DFT results

sapphire (Al2O3), C dopant on an O site neighboring a C dopant on an O site, ground-state structure at each charge state q by DD-r2SCAN (remark: not checked against measurements) → relaxation volume for q = +1, EF at the VBM 10.0 Å3, ΔV_rel (q = +1, EF = EC) 18.0 Å3